Simulation summary

Task: estimate the r2SCAN result for KPbVO5 (C2/c).
Answer: average K Bader charge 0.87 e, average Pb Bader charge 2.22 e, average V Bader charge 2.27 e and average O Bader charge -1.07 e

Q: What does r²SCAN with spin–orbit coupling give for L21 Fe2TaAl?
A: The electronic band gap at the r2SCAN+SOC level is 0.68 eV.

Q: What does r2SCAN give for Sr2IrPtN (No. 123)?
A: The R(450 nm) is 53 %, the R(550 nm) is 49 %, the R(633 nm) is 51 % and the R(650 nm) is 52 %.

Q: What does r²SCAN+rVV10 give for Ca3Rh2Bi4 (No. 12)?
A: The Rh-site Vzz is 2.84 ×10²¹ V/m² and the (Vxx − Vyy)/Vzz at the Rh site is 0.55.

Q: What does r²SCAN+U give for Cs2KFeOF5 (No. 107)?
A: The electron effective mass in the ab plane is 13 mₑ and the effective mass of electrons along the crystallographic c axis is 2.2 mₑ.

Q: What does r2SCAN give for SrSc2Ni9 (No. 166) (remark: metallic, and in good metals electrons carry most of the heat)?
A: The K/G is 2.36, the longitudinal sound velocity is 5.60 km/s, the transverse elastic wave velocity vt is 2.91 km/s, the vm is 3.26 km/s, the θ_Debye is 406 K and the minimum lattice thermal conductivity κ_min is 1.1 W/m·K.

Q: What does r²SCAN+rVV10 give for Tl2Cu2PuSe4 (No. 12)?
A: The mean atomic volume is 24.3 Å³ per atom.

Task: estimate the r2SCAN result for Sr2AgAl3 (No. 8).
Answer: CIELAB lightness L* 80, a* value 0.00, b* (CIELAB color) 2 and CIELAB chroma C* 2

Task: estimate the r2SCAN result for Ca2Pt2In3Ge (No. 8).
Answer: plasma frequency 4.44 eV, rms Fermi velocity ⟨v_F²⟩^(1/2) 7.03 ×10⁵ m/s, ρ0 × λ 18.4 ×10⁻¹⁶ Ω m², ωp,min 3.94 eV, max. plasma freq. 5.09 eV and electrical resistivity times electron mean free path (ρ·λ) for transport along the best axis 14.2 ×10⁻¹⁶ Ω m²

Q: What does HSE06 give for CsLiOsH6 (No. 8)?
A: The computed electronic band gap is 2.25 eV.

Q: What does r2SCAN give for Ba2Sr3Si7 (P-62m)?
A: The mean atomic volume is 26.6 Å³ per atom.

Q: What does r2SCAN give for Ce3Ni6Si2 (Im-3m)?
A: The Ce-5d N(EF) per eV per Ce atom is 0.57, the Ce-4f N(EF) per eV per Ce atom is 1.65, the Ni-3d N(EF) per eV per Ni atom is 0.40 and the Si-3p N(EF) per eV per Si atom is 0.32.

Q: What does r²SCAN+rVV10 give for PdVS2 (No. 72)?
A: The mean atomic volume is 19.2 Å³ per atom.

Q: What does HSE06 give for CsPu2Cl5 (No. 71)?
A: The computed minimum direct energy gap is 1.17 eV.

Q: What does r2SCAN give for Sc5Ga (Cmmm)?
A: The net magnetization is 0.00 Bohr magnetons per atom.

Q: What does r2SCAN give for ScNi2Al2 (No. 129)?
A: The abs. cross section per particle volume (small sphere in water, 400–700 nm) is 20 μm²/μm³ and the abs. cross section per particle volume (small sphere in water, 700–1350 nm) is 5.7 μm²/μm³.